First-principles data

When the N_O–Y_Zr pair in baddeleyite (ZrO₂) (charge +3, spin 1/2, on the O site with 3 Zr at a mean 2.09 Å, about C1 symmetry, nucleus: O with 4 Zr at 2.13 to 2.27 Å, 2.56 Å from the atom with the most spin) is calculated with DD-PBE0 on HSE06 geometries, the isotropic ¹⁷O hyperfine coupling a is -9.14 MHz, the axial ¹⁷O hyperfine coupling b (A∥ = a + 2b) is -3.25 MHz, the quadrupole coupling eQVzz/h of ¹⁷O is -1.06 MHz and the net spin on the atom (in its Voronoi cell) is 0.018 electrons. We ran DFT (r2SCAN) on an O atom (bonded to 3 Ga; 2.47 Å from the defect) at interstitial H (charge -1; as a hydroxyl; nearest metals Ga at 2.4 Å, Ga at 2.4 Å, Ga at 2.6 Å, Ga at 2.6 Å and Ga at 2.6 Å) in Ga₂O₃ in the amorphous phase (remark: not checked against measurements; a learned potential made the glass; metals trap two of the electrons; includes a lasting rearrangement of the glass; without the cell's charged background, about 0.2 eV higher per unit of positive charge; with the core hole its sign may differ) and found that its initial-state O 1s binding-energy shift (relative to its element's mean in the defect-free film) is 0.19 eV and its initial-state O 1s binding-energy shift (relative to the same atom without the defect) is -0.47 eV. When the band of the torsion of OH bonded to Si (one mode per cell) at the reacting site after the step O-HfBr3* + NH3 → O-HfBr2(NH2)* + HBr (earlier: HfBr4 binds at O-H and loses Br as HBr) on hydroxylated α-cristobalite SiO₂(101) (single silanols, 4.9 OH/nm²) (cell covering 1.6 square nanometres) is calculated with HSE06-D3(BJ) (remark: not checked against measurements; the product may have lower forms), the infrared intensity (per cell, field normal to the surface) is 0.1 km/mol. We ran HSE06-D3(BJ)//r2SCAN+rVV10 on the etch step (*C)Si(OH)3 + H2O(g) + H2O(g) → *CH + H2O(g) + Si(OH)4(g) (H2O breaking the last Si-C back bond, with a second H2O as the proton's relay; once the site has reacted with 2 H2O) on 4H-SiC(0001) slab whose top-layer Si atoms are each capped with a single H (computational cell spanning 0.98 nm² in the surface plane) (remark: on the hexagonally stacked one of this polytype's two terraces) and found that its calculated gap of the thin slab with its surface states (before the step) is 3.42 eV, its highest occupied level of the slab (before the step, relative to vacuum) is -6.05 eV and its lowest unoccupied level of the slab (before the step, relative to vacuum) is -2.63 eV. We ran hybrid DFT (HSE06) on a Si vacancy near the SiO₂/Si(111) interface (d = 4.0 Å into Si from interface 1, 4 bonded Si neighbours) (remark: one site in one model; one charge is only metastable; a nearby site is lower; a lower state of another sort isn't counted; this method missed its lab check) and found that its transition level above valence band of amorphous SiO2 (+1/0) is 3.34 eV, its transition level below conduction band of amorphous SiO2 (+1/0) is 4.13 eV, its transition level above valence band of Si (-1/-2) is 1.15 eV, its transition level below conduction band of Si (-1/-2) is -0.02 eV, its transition level above valence band of amorphous SiO2 (-1/-2) is 4.65 eV and its transition level below conduction band of amorphous SiO2 (-1/-2) is 2.83 eV. We ran PBEsol ΔSCF on r2SCAN+rVV10 geometries on a surface O atom (bonded to 5 La; 3.3 Å below the adsorbate-free surface's top heavy atom) beside the adsorbed product of the step O-H* + AlCl3 → O-AlCl2* + HCl on hydroxylated h-La₂O₃(0001) with 10.0 OH nm⁻² (at a coverage of 0.83/nm²) (remark: its lab check passed, but had no case like this; one of several forms of this termination; the surface is metastable, as it has a lower form; the product may have lower forms; a little less sure, as it converged slowly) and found that its core-level O 1s binding energy (from the vacuum level of the adsorbate-free surface, calibrated to one measured line) is 531.87 eV. When Ta at an Ir site in a-Ir₄₅Ta₅₅ (mean value over the sites sampled) is calculated with PBEsol on r2SCAN geometries (remark: not checked against measurements; a learned potential made the glass; only 1 site gave a value; sites were chosen for an easy hop of the host's atom), the binding energy to a neighbouring Ir vacancy (positive if they attract) is -0.19 eV. When the Al_Ga–Nᵢ pair in wurtzite GaN in P6₃mc, #186 (charge +3, C3v symmetry, local vibrational mode: the 2nd highest of 6, 2-fold degenerate) is calculated with HSE06 at r2SCAN's lattice (remark: may lie within the host's longitudinal optical band), the harmonic wavenumber (72-site cell, one k-point) is 793 cm-1.